Simulation summary

| Crystal | System | Method | Remark | In 3d5/2 core-level binding energy (CLBE, from the surface's pre-adsorption vacuum level, aligned to one measured peak) [eV] |
|---|---|---|---|---|
| hydroxylated bixbyite In2O3(111), with 3.4 bridging OH per nm² | surface In atom (bonded to 5 O, and to N of the adsorbate; 1.3 Å below the adsorbate-free surface's top heavy atom; one of 2 alike) beside the adsorbed product of the step OH* + NH3 → NH2* + H2O, coverage 0.56 per nm² | r2SCAN ΔSCF on r2SCAN+rVV10 geometries | its calibration, in a metal, may not carry over; the product may have lower forms | 448.38 |